Computed values

[r2SCAN+rVV10] amorphous SiO₂ surface bearing 4.1 OH per square nanometer, etch step (*O)Si(OH)3 + HF(g) → *OH + SiF(OH)3(g) (HF breaking the last Si-O back bond; once the site has reacted with 2 H2O), at the Si that starts bonded to O at 1.61, O at 1.61, O at 1.63 and O at 1.65 Å, whose 1.63 Å bond breaks, 1.45 nm² cell (remark: one patch of a glass that a learned potential made; one site of one small amorphous model; the surface is metastable, as it has a lower form): length of the newly formed O–H bond in the product = 0.98 Å